{"compound": "Cs2AgIrF6 (cesium silver iridium fluoride)", "space_group": "No. 225", "method": "HSE06 hybrid DFT", "calculated direct gap E_g^dir [eV]": 3.58, "calculated E_g (with SOC) [eV]": 3.24, "calculated minimum direct band gap with spin-orbit coupling [eV]": 3.24}